{"compound": "MoRu", "space_group": "P-6m2, No. 187", "method": "DFT (PBE)", "lattice constant a [Å]": 2.769, "lattice constant c [Å]": 4.449, "density [g/cm³]": 11.07, "mean distance to the nearest neighbour [Å]": 2.740, "shortest distance between two atoms [Å]": 2.740}